First-principles data

Mg2SiS4 (space group No. 164) (uniaxial [11-20] strain of +2%, laterally clamped) was studied in SCAN+rVV10, where its harmonic mean of the directional hole effective masses equals 1.863 m_0. Within revTPSS, K2NiF4-type Ca2GeO4 ((001) biaxial strain, ε = -0.75%) is found to have a harmonic mean of the directional hole effective masses of 1.242 m_0, a strain-induced change in total energy of 1.727 meV per atom and a half-trace of the in-plane stress tensor (compression negative) of -2.003 GPa.